r2SCAN predicts that CuLa3Pd8 (space group R3m) has an ε″ (interband, 3 eV) of 15 and an ε″ (interband, 5 eV) of 8.6. r²SCAN+rVV10 gives Ge3IrTe4Y8 (space group R-3m) an ε″ (interband, 0.5 eV) of 19, an ε″ (interband, 0.75 eV) of 13, an ε″ (interband, 1 eV) of 11, an ε″ (interband, 1.25 eV) of 15, an ε″ (interband, 1.5 eV) of 13 and an ε″ (interband, 2 eV) of 9.8. r2SCAN predicts that Al2Pt4ThTi (space group R-3m) has an ε″ (interband, 3 eV) of 12 and an ε″ (interband, 5 eV) of 12. r2SCAN predicts that Ni6VZn5 (space group Cmmm) has an ε″ (interband, 0.5 eV) of 75, an ε″ (interband, 0.75 eV) of 35, an ε″ (interband, 1 eV) of 29, an ε″ (interband, 1.25 eV) of 36, an ε″ (interband, 1.5 eV) of 37 and an ε″ (interband, 2 eV) of 27.